Compound  Symmetry  Theory  Remark  Result
tetragonal KFeI4  P4/nbm, No. 125  r2SCAN+rVV10  -  largest site-resolved magnetic moment 3.70 μB; magnetisation μ0M 0.00 T; ferromagnetic stabilization energy relative to the lowest competing magnetic order -34.7 meV per magnetic atom
hexagonal CeZnSi  P6_3/mmc, No. 194  DFT (PBE)  -  largest site-resolved magnetic moment 0.66 μB; magnetisation μ0M 0.00 T; magnitude of the spin polarisation P at the Fermi energy 0.0 %; ferromagnetic stabilization energy relative to the lowest competing magnetic order -8 meV per magnetic atom
tetragonal RbNa2CrO4  I-42m, No. 121  r2SCAN+U  -  largest site-resolved magnetic moment 0.79 μB; magnetisation μ0M 0.00 T; ferromagnetic stabilization energy relative to the lowest competing magnetic order -2 meV per magnetic atom
cubic Ba2FeOsO6  Fm-3m, No. 225  DFT (PBE)  -  largest site-resolved magnetic moment 3.58 μB; magnetisation μ0M 0.00 T; magnitude of the spin polarisation P at the Fermi energy 0.0 %; ferromagnetic stabilization energy relative to the lowest competing magnetic order -18 meV per magnetic atom
monoclinic MgMn3NCl5  P2_1/m, No. 11  r2SCAN+U+rVV10  -  largest site-resolved magnetic moment 4.31 μB; magnetisation μ0M 0.00 T; ferromagnetic stabilization energy relative to the lowest competing magnetic order -148 meV per magnetic atom
rhombohedral Zr2Re3Fe  R-3m, No. 166  DFT (r2SCAN)  -  largest site-resolved magnetic moment 2.77 μB; magnetisation μ0M 0.36 T; magnitude of the spin polarisation P at the Fermi energy 5 %; ferromagnetic stabilization energy relative to the lowest competing magnetic order 26 meV per magnetic atom
cubic LiCrSe2  Fd-3m, No. 227  DFT (r2SCAN)  -  largest site-resolved magnetic moment 2.97 μB; magnetisation μ0M 0.47 T; ferromagnetic stabilization energy relative to the lowest competing magnetic order 13 meV per magnetic atom
triclinic MgMn2Ti2O8  P-1, No. 2  DFT (PBE)  -  largest site-resolved magnetic moment 3.12 μB; magnetisation μ0M 0.00 T; ferromagnetic stabilization energy relative to the lowest competing magnetic order -21.5 meV per magnetic atom
Mn2CoCuSb2  R3m  DFT (r2SCAN)  -  largest site-resolved magnetic moment 3.92 μB; magnetisation μ0M 0.90 T; magnitude of the spin polarisation P at the Fermi energy 71 %; ferromagnetic stabilization energy relative to the lowest competing magnetic order 125 meV per magnetic atom
V2O3F3  P1  r2SCAN+U  -  largest site-resolved magnetic moment 0.67 μB; magnetisation μ0M 0.00 T; ferromagnetic stabilization energy relative to the lowest competing magnetic order -5 meV per magnetic atom
rhombohedral Cu3FePdO8  R3m, No. 160  DFT (r2SCAN)  -  largest site-resolved magnetic moment 3.56 μB; magnetisation μ0M 0.08 T; ferromagnetic stabilization energy relative to the lowest competing magnetic order -120 meV per magnetic atom
monoclinic Ba2CuO2I2  P2_1/m, No. 11  r2SCAN+rVV10  -  largest site-resolved magnetic moment 0.49 μB; magnetisation μ0M 0.00 T; ferromagnetic stabilization energy relative to the lowest competing magnetic order -90 meV per magnetic atom
tetragonal K2WTcO6  P4/mmm, No. 123  DFT (r2SCAN)  -  largest site-resolved magnetic moment 1.28 μB; magnetisation μ0M 0.00 T; ferromagnetic stabilization energy relative to the lowest competing magnetic order -340.3 meV per magnetic atom
cubic AmB6 (americium hexaboride)  Pm-3m, No. 221  DFT (PBE)  -  largest site-resolved magnetic moment 6.24 μB; magnetisation μ0M 0.00 T; magnitude of the spin polarisation P at the Fermi energy 0.0 %; ferromagnetic stabilization energy relative to the lowest competing magnetic order -41 meV per magnetic atom
LiMnNb2O6  R3  DFT (r2SCAN)  -  largest site-resolved magnetic moment 4.04 μB; magnetisation μ0M 0.42 T; magnitude of the spin polarisation P at the Fermi energy 94 %; ferromagnetic stabilization energy relative to the lowest competing magnetic order 20 meV per magnetic atom
rhombohedral HgReCl6  R-3, No. 148  r2SCAN+rVV10  -  largest site-resolved magnetic moment 1.70 μB; magnetisation μ0M 0.00 T; ferromagnetic stabilization energy relative to the lowest competing magnetic order -34.2 meV per magnetic atom
tetragonal MnIrPtZn  P4mm, No. 99  DFT (r2SCAN)  -  largest site-resolved magnetic moment 3.67 μB; magnetisation μ0M 0.00 T; magnitude of the spin polarisation P at the Fermi energy 0.0 %; ferromagnetic stabilization energy relative to the lowest competing magnetic order -69 meV per magnetic atom
MgMnNbVO6  R3  DFT (r2SCAN)  -  largest site-resolved magnetic moment 4.03 μB; magnetisation μ0M 0.32 T
triclinic CaV5O11  P-1, No. 2  DFT (r2SCAN)  -  largest site-resolved magnetic moment 1.29 μB; magnetisation μ0M 0.00 T; ferromagnetic stabilization energy relative to the lowest competing magnetic order -31 meV per magnetic atom
orthorhombic Co2CrCl7  Cmcm, No. 63  DFT (PBE)  -  largest site-resolved magnetic moment 2.61 μB; magnetisation μ0M 0.00 T; ferromagnetic stabilization energy relative to the lowest competing magnetic order -76 meV per magnetic atom
tetragonal Ni2MnF6  P-42_1m, No. 113  r2SCAN+U  -  largest site-resolved magnetic moment 4.22 μB; magnetisation μ0M 0.00 T; ferromagnetic stabilization energy relative to the lowest competing magnetic order -23 meV per magnetic atom
KCoO2  P4/mmm  r2SCAN+U  the magnetic order is undecided  largest site-resolved magnetic moment 2.56 μB; magnetisation μ0M 0.65 T; magnitude of the spin polarisation P at the Fermi energy 23 %; ferromagnetic stabilization energy relative to the lowest competing magnetic order 2 meV per magnetic atom
orthorhombic Cs2NiFeO4  P222_1, No. 17  r2SCAN+U  -  largest site-resolved magnetic moment 3.63 μB; magnetisation μ0M 0.00 T; ferromagnetic stabilization energy relative to the lowest competing magnetic order -339 meV per magnetic atom
monoclinic Na5Fe2Au3O10  C2/m, No. 12  r2SCAN+U  the magnetic order is undecided  largest site-resolved magnetic moment 3.89 μB; magnetisation μ0M 0.00 T; ferromagnetic stabilization energy relative to the lowest competing magnetic order -1 meV per magnetic atom